Computed values

Cd6S5Se (P3m1) by PBEsol => Hill-averaged shear modulus G_H 16.74 GPa, E_Hill 45.95 GPa, C11 83.52 GPa, C12 51.14 GPa
triclinic MgZn3Si4N8 (No. 1) by MACE-MPA-0 (machine-learned potential) => Hill-averaged shear modulus G_H 108.7 GPa, E_Hill 272.6 GPa, maximum zone-centre phonon frequency ω_max of the modelled cell 912.9 cm^-1, ΔE_mix vs. Pna21 ZnSiN2 and Pna21 MgSiN2 -2.752 meV atom⁻¹, isotropic Poisson ratio (VRH) 0.254, longitudinal wave velocity of the polycrystalline aggregate 8.735 km s⁻¹
ScIn3O6 (R3) by MACE-MPA-0 (machine-learned potential) => Hill-averaged shear modulus G_H 64.80 GPa, E_Hill 170.8 GPa, C11 265.7 GPa, C12 134.2 GPa, C13 103.5 GPa, C33 210.2 GPa
orthorhombic Pb4S3Se (No. 47) by PBEsol => Hill-averaged shear modulus G_H 32.19 GPa, E_Hill 81.60 GPa, isotropic Poisson ratio (VRH) 0.267, longitudinal wave velocity of the polycrystalline aggregate 3.583 km s⁻¹, transverse elastic wave velocity in the polycrystal 2.019 km s⁻¹, Θ_D (elastic) 224.6 K